Calculations on an O atom (of a hydroxyl; neighbours Zn at 2.09 Å (which has 4 O), In at 2.16 Å (6 O), In at 2.32 Å (5 O); H at 0.995 Å; 1.0 Å from the defect) at interstitial H (charge +1; as a hydroxyl; nearest metals Zn at 2.5 Å, Zn at 2.5 Å, In at 2.7 Å, In at 2.7 Å and In at 2.7 Å) in amorphous InGaZnO_x (In/Ga/Zn molar ratio 1/1/2) (1 eV smearing, energy calibration from the experimental ZnO peak position) with r2SCAN with half a core hole (remark: such values missed their lab check; a learned potential made the glass; includes a lasting rearrangement of the glass) yield an onset energy of the oxygen K-edge NEXAFS spectrum at the 0.25 Mb level of 533.20 eV, an E_centroid (O K-edge XAS, 528–548 eV) of 539.82 eV and an energy of the sole O K-edge XANES peak of 540.3 eV.
With r2SCAN+rVV10 + transition-state theory with a kT/h prefactor, we obtain for a N3≡Si• dangling bond near the Si₃N₄/Al₀.₂₅Ga₀.₇₅N polar-face interfaces (5.1 Å into the amorphous Si3N4 from interface 2, the N face, (000-1), of Al0.25Ga0.75N against Si3N4, total charge 0, reaction: among the atoms of Si-H + NH3, a step that breaks Si-H, Si-H and N-H and forms Si-H, Si-H and H-N) (remark: one path at one site in one model; a more direct path may be much lower; not checked against measurements) a decadic logarithm of the forward rate constant in 1/s, corrected for zero-point energy, at 125 °C of -9.5, a decadic logarithm of the forward rate constant in 1/s, corrected for zero-point energy, at 400 °C of -0.1, a log10 k_−1 (k_−1 in s⁻¹, reverse step, ZPE-corrected) at 125 °C of -9.5 and a log10 k_−1 (k_−1 in s⁻¹, reverse step, ZPE-corrected) at 400 °C of -0.1.